DFT results

Crystal & Case & Method & Remark & Result \\
\hline
reaction SiH2Cl2* → SiH2Cl* + Cl* on Ni-terminated δ-Ni2Si(100) (axes b < a < c) precovered with 5.7 Cl per nm² & slab cell with a surface area of 1.05 nm² & optB88-vdW//rev-vdW-DF2 & the same calculation in rev-vdW-DF2 missed its lab check on clean surfaces' barriers; the barrier may be too high, as the path starts above the reactants' lowest state & reverse activation barrier from the separately adsorbed products 1.01 eV; energy of the transition state relative to the gas-phase reactant -0.44 eV; energy of the transition state less that on the clean surface, both relative to the gas 0.69 eV \\
surface reaction SiH$_{3}$Cl* → SiH$_{3}$* + Cl* over CoSi(100) (Co/Si termination) at an iPr-dad coverage of 0.6 per nm² & 1.56 nm² cell, iPr-dad: 1,4-diisopropyl-1,4-diazabutadiene & rev-vdW-DF2 & this method missed its lab check on clean surfaces' barriers & reverse activation barrier from the separately adsorbed products 0.60 eV; energy of the transition state relative to the gas-phase reactant -1.36 eV \\
reaction Co(acac)3* → Co(acac)2* + acac* on Si-terminated CoSi2(111) precovered with 4.0 Si per nm² & 1.49 nm² cell, acac: acetylacetonate & rev-vdW-DF2 & this method missed its lab check on clean surfaces' barriers; the surface itself rearranges; DFT didn't follow the whole path & reverse activation barrier from the separately adsorbed products 1.64 eV \\
the reaction SiH3CH3* → SiH2CH3* + H* on Si-terminated NbSi2(10-12) precovered with 3.9 N(CH3)2 per nm² & 1.53 nm² cell & optB88-vdW//rev-vdW-DF2 & the same calculation in rev-vdW-DF2 missed its lab check on clean surfaces' barriers; the surface itself rearranges; the layer rearranges into a higher form than its reference, and a lower one may exist & reverse activation barrier from the separately adsorbed products 0.86 eV \\
the reaction HCOOH* → HCOO* + H* on Ir(111) precovered with 2.9 CH2CHCH2 per nm² & 1.03 nm² cell & RPBE//rev-vdW-DF2 & - & reverse activation barrier from the separately adsorbed products 0.50 eV; energy of the transition state less that on the clean surface, both relative to the gas 0.19 eV \\
HCHO(ads) → HCO(ads) + H(ads) on Me-amd-precovered (3.1 nm⁻²) Ru(0001) & 1.59 nm² cell, Me-amd: N,N'-dimethylacetamidinate & rev-vdW-DF2 & this method missed its lab check on clean surfaces' barriers; an adsorbed state may be short-lived & reverse activation barrier from the separately adsorbed products 0.42 eV \\
SiH$_{2}$Cl$_{2}$* ⟶ SiHCl$_{2}$* + H* on a 19.1 nm⁻² Ir-precovered, Si-terminated IrSi(011) surface (b < a < c) & slab cell with a surface area of 1.57 nm² & r2SCAN+rVV10//rev-vdW-DF2 & the same calculation in rev-vdW-DF2 missed its lab check on clean surfaces' barriers; an adsorbed state may be short-lived; the saddle is mainly another motion than the bond's breaking & reverse activation barrier from the separately adsorbed products 2.19 eV \\
the reaction H2* + Cl* → HCl* + H* on Ru/Si-terminated CsCl-type RuSi(110) precovered with 8.2 Cl per nm² & 0.97 nm² cell & r2SCAN+rVV10//rev-vdW-DF2 & the same calculation in rev-vdW-DF2 missed its lab check on clean surfaces' barriers; the surface itself rearranges; the layer rearranges into a lower form than its reference; the layer has a lower arrangement that the search missed; the layer rearranges into a higher form than its reference, and a lower one may exist; the search may have missed a lower arrangement of the layer & reverse activation barrier from the separately adsorbed products 1.16 eV \\